First-principles data

With r²SCAN with semicore states, we obtain for an O atom (bonded to 1 Ga and 3 Zn at 1.87 to 2.03 Å) in amorphous InGaZnO4 (defect-free, quenched sample 8) (remark: such values missed their lab check; a learned potential made the glass) a quadrupole coupling C_Q of ¹⁷O of -2.65 MHz.